Calculated properties

Compound; Space group; Method; Remark; Photon energy hν at the 1 per micron onset of direct absorption [eV]; Computed excess of the optical onset over the energy gap [eV]; Photon energy hν at the 10 per micron onset of direct absorption [eV]; Direct-transition absorption coefficient α(589 nm) [per μm]; Ideal solar cell efficiency η (thickness L = 0.5 μm, direct absorption) [%]
ordered Cs₀.₂₅Rb₀.₂₅K₀.₅I; #10; r2SCAN shifted to the HSE06 gap + spin-orbit coupling; -; 4.65; 0.03; 5.46; 0.00; 0.0
Cs2NaLi2I5; C2/m; r2SCAN shifted to the HSE06 gap + spin-orbit coupling; -; 4.80; 0.09; 5.68; 0.00; 0.0
KTmCl₄; #15; r2SCAN+rVV10 shifted to the HSE06 gap; 4f levels left out; 6.67; 0.18; 6.86; 0.00; 0.0
Rb2Mn3Br8; R-3m; r2SCAN+U+rVV10 shifted to the HSE06 gap; -; 5.01; 0.80; 5.67; 0.00; 0.0
BiZnO₂Cl; #11; r2SCAN+rVV10 shifted to the HSE06 gap; -; 5.09; 0.48; 5.24; 0.00; 0.0
RbNaPtF₆; #149; r2SCAN shifted to the HSE06 gap; -; 5.17; 0.06; 7.70; 0.00; 0.0
ordered Sr₀.₅Ca₀.₅ZrO₃; #65; r2SCAN shifted to the HSE06 gap; -; 5.32; 0.51; 5.74; 0.00; 0.0
NaYbCl₄; #13; r2SCAN+rVV10 shifted to the HSE06 gap; -; 3.26; 0.01; 3.28; 0.00; 2.5
LiNO3·3H2O; Cmcm; r2SCAN+rVV10 shifted to the HSE06 gap; -; 5.92; 0.46; 6.74; 0.00; 0.0
C₁₄H₆S₄; #15; r2SCAN+rVV10 shifted to the HSE06 gap; -; 2.89; 0.05; 2.92; 0.00; 5.8
RbAmW₂O₈; #15; r2SCAN shifted to the HSE06 gap; -; 3.50; 0.04; 5.28; 0.00; 0.7
Bi₄Te₂O₉Br₂; #99; r2SCAN+rVV10 shifted to the HSE06 gap; -; 3.77; 0.75; 4.18; 0.00; 0.5
CsBiO₂; #15; r2SCAN shifted to the HSE06 gap; -; 3.73; 0.34; 4.20; 0.00; 0.9
C₁₀H₅Cl₄NS₂; #4; r2SCAN+rVV10 shifted to the HSE06 gap; -; 3.64; 0.11; 3.69; 0.00; 0.7
Na5Co2S4Br; I4mm; r2SCAN shifted to the HSE06 gap; -; 3.70; 0.09; 3.70; 0.00; 0.5
AgZnAsO4; I-4; r2SCAN shifted to the HSE06 gap; -; 3.49; 0.69; 4.91; 0.00; 1.0
TlPm(SeO₄)₂; #12; r2SCAN shifted to the HSE06 gap; 4f levels left out; 5.69; 0.26; 5.99; 0.00; 0.0
Rb₆H₂ICl₃; #12; r2SCAN+rVV10 shifted to the HSE06 gap; -; 4.76; 0.35; 4.87; 0.00; 0.0
C₇H₈BrNO₂S; #14; r2SCAN+rVV10 shifted to the HSE06 gap; -; 4.82; 0.02; 4.82; 0.00; 0.0
scheelite SrWO4; I41/a; r2SCAN shifted to the HSE06 gap; -; 6.23; 0.16; 6.44; 0.00; 0.0
RbGaS₂; #15; r2SCAN+rVV10 shifted to the HSE06 gap; -; 4.02; 0.17; 4.54; 0.00; 0.0
CsF·2H₂O; #26; r2SCAN+rVV10 shifted to the HSE06 gap; -; 7.53; 0.40; 8.76; 0.00; 0.0
RbKCdF₄; #107; r2SCAN shifted to the HSE06 gap; -; 7.08; 1.21; 7.56; 0.00; 0.0
NaCrW₂O₈; #13; r2SCAN+U shifted to the HSE06 gap; -; 3.67; 0.21; 4.70; 0.00; 0.6